1. hexagonal Sm₂Mn₃Cu₉P₇ (space group P6̄): r²SCAN 11 component of the elastic stiffness tensor in Voigt notation 201 GPa, 12 component of the elastic stiffness tensor in Voigt notation 76.2 GPa, 13 component of the elastic stiffness tensor in Voigt notation 72.5 GPa, 33 component of the elastic stiffness tensor in Voigt notation 213 GPa, 44 component of the elastic stiffness tensor in Voigt notation 52.3 GPa
2. orthorhombic La₂In₃Ge₃ (space group Pmmm): r²SCAN 44 component of the elastic stiffness tensor in Voigt notation 35.0 GPa, 55 component of the elastic stiffness tensor in Voigt notation 30.7 GPa, 66 component of the elastic stiffness tensor in Voigt notation 36.2 GPa